DFT results

1. Y2MgCu3Ga4 (space group P-4m2): r2SCAN states at the Fermi level per eV per atom of its element (Y 4d) 0.79, states at the Fermi level per eV per atom of its element (Cu 3d) 0.12, states at the Fermi level per eV per atom of its element (Ga 4s) 0.030, states at the Fermi level per eV per atom of its element (Ga 4p) 0.51